Calculated properties

Ga2O3 with an amorphous structure, Ga atom (neighbours O at 1.82, 1.88, 1.89 and 1.92 Å; nearest metal Ga at 3.15 Å; 4.19 Å from the defect) at an O vacancy (charge +1; the missing O was bonded to 3 Ga; nearest metals Ga at 1.8 Å, Ga at 1.8 Å, Ga at 2.8 Å, Ga at 3.1 Å and Ga at 3.6 Å) / HSE06 on r²SCAN geometries (remark: a learned potential made the glass; this form is never the stable one in HSE06) / net s spin on the atom (in its PAW sphere): 0.003 electrons / net p spin on the atom (in its PAW sphere): 0.004 electrons / net d spin on the atom (in its PAW sphere): 0.001 electrons
amorphous ZrO2 on amorphous Al2O3, interstitial H (charge -1; 2.0 Å into the amorphous Al2O3 from the interface; nearest its centre are H at 0.0 Å, Al at 1.6 Å and Al at 2.0 Å) in a stack / PBEsol on HSE06 geometries (remark: atoms' shifts narrowly missed their lab check; one small model of the interface; includes a wider rearrangement of the stack) / initial-state O 1s binding-energy shift caused by the defect (one atom 3.2 Å from the defect's centre, the lower in value of 2 sorts there): -0.20 eV / initial-state O 1s binding-energy shift caused by the defect (one atom 3.2 Å from the defect's centre, the higher in value of 2 sorts there): -0.06 eV / initial-state Al 2p binding-energy shift caused by the defect (one atom 3.2 Å from the defect's centre): -0.20 eV
Si2Cl6 adsorbed on bare W(110), coverage 0.88 per nm², intact / r²SCAN+rVV10 (remark: this method missed its lab check; at best metastable, as a reacted form is lower in r2SCAN+rVV10) / adsorption energy (negative if bound): -0.87 eV
HfO2 on In-terminated InAs(001), O atom (bonded to 2 Hf at 1.95 to 1.96 Å with an angle of 132°; 1.3 Å into the amorphous HfO2 from the interface) in a stack / HSE06 ΔSCF (remark: atoms' shifts narrowly missed their lab check; one small model of the interface) / core-level O 1s binding-energy shift (relative to the mean line inside the amorphous HfO2): -0.61 eV
In-Zn-O in the amorphous phase (In:Zn at. ratio 1:3), O atom (bonded to 1 In and 3 Zn at 1.96 to 2.13 Å) (the lower in coupling of 2 such), sample 4, generated by quenching, no defect introduced / r²SCAN with semicore states (remark: such values missed their lab check; a learned potential made the glass) / quadrupole coupling C_Q of ¹⁷O: -3.61 MHz
bare Mo(110), ordered monolayer of the amine C4H11N (R-NH2 → RNH2*, R = butyl), 4.09 molecules per nm², 2 per cell / rev-vdW-DF2 (remark: not checked against measurements) / reaction energy per molecule (from the uncoated surface and the gas, negative if favourable): -1.30 eV / reaction energy per area (from the uncoated surface and the gas, negative if favourable): -5.3 eV/nm² / work function of the uncoated surface: 4.84 eV
the aqueous cleavage of the Si-N bond of SiF2-NH in the ring SiF2NH(SiH2NH)2 (a cluster model of silicon nitride) by F⁻, 3 further explicit waters, etchant at 1 mol/L, associative path / ωB97M-V/SMD//B3LYP-D4 (remark: this method missed its lab check; ωB97M-V's Si-N barriers are far below those from measured etch rates) / gas-phase electronic part of the Gibbs energy barrier at 25 °C: -44.3 kJ/mol / continuum solvation part of the Gibbs energy barrier at 25 °C: 38.2 kJ/mol / zero-point part of the Gibbs energy barrier at 25 °C: 13.5 kJ/mol / thermal enthalpy part of the Gibbs energy barrier at 25 °C: -5.4 kJ/mol / entropic (-TΔS) part of the Gibbs energy barrier at 25 °C: 69.8 kJ/mol
Zr–N bond breaking by HF2⁻(aq) in the Zr(OH)3-NH2 cluster model of an oxidized Zr nitride surface, 3 additional explicit water molecules, 1 M etchant, pathway in which the metal first binds the incoming group / ωB97M-V/SMD//B3LYP-D4 (remark: this method missed its lab check; the metal has fewer neighbors than in many solids, so may react far more easily than its film; the metal may hold too few waters; ωB97M-V's barriers on metals are below measured ones) / gas-phase electronic part of the Gibbs energy barrier at 25 °C: 22.3 kJ/mol / continuum solvation part of the Gibbs energy barrier at 25 °C: 22.9 kJ/mol / zero-point part of the Gibbs energy barrier at 25 °C: -1.4 kJ/mol / thermal enthalpy part of the Gibbs energy barrier at 25 °C: -0.6 kJ/mol / entropic (-TΔS) part of the Gibbs energy barrier at 25 °C: 1.2 kJ/mol